Calculated properties

C6 Nb3 Ta1 V2(100) surface (C2/m), 4.6 Å thin film
functional: SevenNet-0 (machine-learned potential)
surface energy γ: 2.86 J/m²